1. ZnO with 4.17% cation-site Ti doping compensated by 4.17% cation-site vacancies in the layered-hexagonal (h-BN-type) phase, layers held planar, zero stress, one Zn44Ti2O48 special quasirandom structure (SQS): r²SCAN+rVV10 volume per cation site 22.38 Å³, c/a ratio 1.302
2. C (Fd-3m), H in an interstitial position paired with a substitutional N impurity, spin state with total moment 1 μB for defect charge +1 and 0 μB for defect charge 0: r²SCAN (remark: such barriers missed their lab check, and real ones can be far lower) classical capture barrier from the configuration-coordinate curves (hole capture at charge 0) 0.00 eV, Marcus capture barrier (hole capture at charge 0) 0.00 eV
3. otherwise clean Ge(001)-(2×1) surface, reaction I* + H* → HI(g) (recombinative desorption) at neighbouring atoms of two dimers in one row (Ge-I and Ge-H), surface cell area 2.56 nm²: HSE06-D3(BJ)//r²SCAN+rVV10 (remark: not checked against measurements) reaction energy (to the separated products) 2.15 eV
4. reaction HI* → H* + I* on Ir(111) precovered with 2.5 Me-amd per nm², 1.61 nm² cell, Me-amd: N,N'-dimethylacetamidinate: RPBE//rev-vdW-DF2 (remark: any barrier to entering the layer is left out; the saddle is mainly another motion than the bond's breaking) energy of the transition state relative to the gas-phase reactant 0.24 eV
5. amorphous In-Zn oxide (In:Zn = 1:3), O atom (neighbours Zn at 1.94 Å (which has 4 O), Zn at 1.96 Å (4 O), In at 2.10 Å (5 O), Zn at 2.15 Å (4 O)), defect-free, quenched sample 6, 1 eV broadening, energy scale calibrated to ZnO's measured peak: r²SCAN with a full core hole (remark: not checked against measurements; a learned potential made the glass) peak cross-section of the O K-edge absorption (1st of 3 peaks) 1.11 Mb, peak cross-section of the O K-edge absorption (2nd of 3 peaks) 0.93 Mb, peak cross-section of the O K-edge absorption (3rd of 3 peaks) 0.50 Mb
6. amorphous gallium-zinc oxide (5:1 Ga:Zn), 11 O atoms (those within 4 Å of the defect) at interstitial H (charge -1; as H on metal; nearest metals Ga at 1.6 Å, Zn at 2.0 Å, Ga at 3.1 Å, Zn at 3.1 Å and Zn at 3.2 Å): r²SCAN (remark: not checked against measurements; a learned potential made the glass; usually not the lowest form at this charge; includes a lasting rearrangement of the glass; without the cell's charged background, about 0.2 eV higher per unit of positive charge) mean initial-state O 1s binding-energy shift (relative to the same atoms without the defect) -0.17 eV
7. AlN(10-10) terminated by one F per surface Al atom and one H per surface N atom, recoil ejection of Al from the surface, 23.61 eV primary knock-on atom Al, 2.45 Å deeper than the outermost atom, 4 Al–N bonds to the slab, directed along the normal toward vacuum, 0.93 nm² cell, 0 K, one simulation: r²SCAN molecular dynamics greatest force pulling the Al back 6.17 eV/Å, rise of the Al at the greatest force 0.63 Å, angle of its flight from the normal (as the Al comes clear) 36 degrees, kinetic energy of its lateral motion (as the Al comes clear) 1.42 eV, kinetic energy of the slab (as the Al comes clear) 2.97 eV, largest displacement in the slab (as the Al comes clear) 0.61 Å
8. amorphous 1:3:6 indium-gallium-zinc oxide, O atom (bonded to 1 In and 3 Zn; 2.82 Å from the defect) at an O vacancy holding two H (charge 0; as two H on metals; the missing O was bonded to 4 Zn; nearest metals Zn at 1.8 Å, Zn at 2.1 Å, Zn at 2.4 Å, Zn at 2.8 Å and Ga at 3.4 Å): r²SCAN (remark: such values missed their lab check; a learned potential made the glass; the sign means little, as η is near 1) quadrupole coupling C_Q of ¹⁷O -1.34 MHz, field-gradient asymmetry η 0.92
9. (101) surface of α-cristobalite SiO2 with a single-silanol density of 4.9 nm⁻², Sn atom (in C6H18SbSi2Sn; bonded to Sb, and to O of the surface) of the adsorbed product of the step O-SnCl* + Sb(SiMe3)3 → O-Sn(Sb(SiMe3)2)* + SiMe3Cl (earlier: SnCl2 binds at O-H and loses Cl as HCl), coverage 0.61 × 10¹⁴ cm⁻²: r²SCAN ΔSCF on r²SCAN+rVV10 geometries (remark: not checked against measurements; the product may have lower forms; less sure, as electrons probably drifted into a level that the hole pulls down) core-level Sn 3d5/2 binding-energy shift (relative to Sn bonded to 2 Cl in gaseous SnCl2) -2.55 eV, final-state (screening) part of the Sn 3d5/2 shift (relative to Sn bonded to 2 Cl in gaseous SnCl2) -1.48 eV
10. monoclinic ZrO2 (P21/c), F on O's site next to N on O's site, charge +1, spin 1/2, on the O site with 3 Zr at a mean 2.09 Å and the O site with 3 Zr at a mean 2.09 Å, about C1 symmetry, nucleus: O with 3 Zr at 2.06 to 2.15 Å, 2.87 Å from the atom with the most spin: PBEsol on HSE06 geometries (remark: this charge is never the stable one; the sign means little, as η is near 1) quadrupole coupling eQVzz/h of ¹⁷O -0.23 MHz
11. Ni(CH3CH(CH3)NC(CH3)NC(CH3)CH3)/Ni2Al3(10-11) (Al-terminated): r²SCAN+rVV10//rev-vdW-DF2 (remark: the same calculation in rev-vdW-DF2 missed its lab check) formation energy (against Ni(s), CH4(g), NH3(g) and H2(g)) 5.56 eV
12. a shorted capacitor of wurtzite Al0.86Sc0.14N (0001) between N-ended NbN(111) electrodes, 8 cation planes thick, ordered alloy with zigzag chains of the rarer cation, rock-salt NbN strained to fit the film, single domain, at the interface that the polarization points away from: r²SCAN+rVV10 (remark: not checked against measurements; an electrode reconstructed; an interface reacted; the film reconstructed here) areal density of contacts from the film's Al to the electrode's Nb 9.9 per nm², shortest length of contacts from the film's Al to the electrode's Nb 2.58 Å, mean length of contacts from the film's Al to the electrode's Nb 3.05 Å, areal density of contacts from the film's Sc to the electrode's Nb 4.9 per nm², shortest length of contacts from the film's Sc to the electrode's Nb 3.12 Å, mean length of contacts from the film's Sc to the electrode's Nb 3.29 Å